Crystal	Space group	Method	Fixed-lattice zero-point renormalisation (ZPR) of the bandgap using r2SCAN phonons [meV]	Electron–phonon band gap shift at 300 K from r2SCAN phonons, excluding thermal expansion [meV]
CaSeO3	P2_1/c	r2SCAN's harmonic phonons	-680	-912
zinc-blende BeO	-	r2SCAN's harmonic phonons	-699	-727